Calculated properties

With PBEsol, we obtain for the (100) surface plane of SnIn2Rh2 in P4/mbm, #127 (t_film = 7.1 Å) a specific surface energy of 1.37 J m-2.
Calculations on the (101) surface of tetragonal YNbO4 in I41/a (14.0 Å film) with PBEsol yield a specific surface energy of 1.11 J m-2.